Simulation summary

zinc-blende CdTe in F-43m, (110) surface, 9.3 Å film
functional: revPBE
EA: 3.80 eV
experimental value: CdTe (zinc blende, F-43m): electron affinity 4.28 eV (300 K)

ordered Hf0.5Ti0.5O2 in P2_1/m, (010) slab, 5.5 Å film
functional: HSEsol
remark: doubtful: the cell's symmetry or starting geometry may have kept it from a lower structure
VBM depth below vacuum: 8.51 eV

ZrMoTe8 in P422, point defect V_Mo⁰, 40-atom cell
functional: DFT-PBE
density of states within about 0.4 eV of the Fermi energy: 0.427 states/eV per atom

ordered SnS1.5Se0.5, free-standing 2D crystal
functional: DFT-PBE
theoretical band gap: 0.93 eV

ZnSnS3 in R3c, point defect V_Zn⁰, 30-atom cell
functional: DFT-HSE06
remark: doubtful
theoretical largest E_g near the Fermi energy: 0.623 eV
total magnetic moment per cell: 1.997 μ_B
maximum site-projected spin moment: 0.226 μ_B

LaAlH6 in R-3m, neutral La vacancy, 64-atom cell
functional: DFT-PBEsol
remark: doubtful: the moment doesn't fit the electron count, so bands are partly filled on this k-mesh
total magnetic moment per cell: 1.507 μ_B
maximum site-projected spin moment: 0.025 μ_B

ordered Hf0.25Zr0.75O2 in I-42m
functional: PBE+rVV10L
remark: doubtful: it includes the strain energy of another functional's geometry
E_mix (ref. HfO2 and ZrO2, both P42/nmc): 0.485 meV per atom

MgZn2Cd3O6 in C2
functional: DFT-PBEsol
remark: doubtful: the gap is so narrow that the bands may be inverted
electron effective mass m*: 0.08 m_0

ZnSnP2 in P-4m2, Si substituting for P, 1 in 16
functional: DFT-PBEsol
remark: doubtful: it includes the strain energy of another functional's geometry
substitutional energy: 1.39 eV

SnGeSi in P3m1, point defect V_Si⁰ (next to 3 Ge and 1 Sn), 24-atom cell, from the pure elements
functional: MS2
formation energy: 1.96 eV

BiRuAl2O6 in R3, Mn substituting for Al (site 2 of 2), 12.5% Mn
functional: vdW-DF-cx
total magnetic moment per cell: 5.904 μ_B
maximum site-projected spin moment: 2.723 μ_B

IrCo2 in P-3m1, (11-20) slab, 6.6 Å film
functional: DFT-r2SCAN
net magnetization: 1.51 μB per atom